DFT (r2SCAN) gives intermetallic BaSn4Bi (space group Immm) an unscreened Drude plasma energy of 6.07 eV, a lowest bare plasma energy over all polarisations of 3.74 eV, a lowest plasmon energy of 11.46 eV, a localized surface plasmon resonance quality factor −ε1/ε2 at 633 nm of 0.73, a percentage of solar radiation absorbed by an opaque slab of 28 % and a T_vis of a 10 nm film of 23 %.